| crystal | case | method | remark | ΔEB(Zn 1s, initial state) with respect to the pristine-film Zn average [eV] | initial-state Zn 1s core-level binding energy shift relative to the same atom in the defect-free structure [eV] |
|---|---|---|---|---|---|
| amorphous InGaZnO4 cooled from the melt at 270 K/ps | Zn atom (neighbours O at 1.90, 2.03 and 2.09 Å; H at 1.60 Å; nearest metal Zn at 2.60 Å; 1.6 Å from the defect) at an O vacancy holding one H (charge -1; as H on metal; the missing O was bonded to 1 In, 1 Ga and 2 Zn; nearest metals Zn at 1.8 Å, In at 2.0 Å, Ga at 2.2 Å, Zn at 2.3 Å and In at 3.4 Å) | DFT (r2SCAN) | not checked against measurements; a learned potential made the glass; it may ionize in a larger cell; metals trap two of the electrons, and in HSE06 such forms are almost never as stable as charge +1; includes a lasting rearrangement of the glass; without the cell's charged background, about 0.2 eV higher per unit of positive charge; with the core hole its sign may differ | 0.38 | 0.34 |